1. inward diffusion of O at the Si/Ti-terminated C54-TiSi2(131) surface, axes a < b < c, 1.4 O atoms/nm², from its most stable site on the surface to that up to 2.15 Å deep: rev-vdW-DF2 + harmonic transition-state theory (remark: not checked against measurements) log10 of the rate constant in s⁻¹ (200 °C) -10.3, log10 of the rate constant in s⁻¹ (300 °C) -6.2, log10 of the rate constant in s⁻¹ (400 °C) -3.4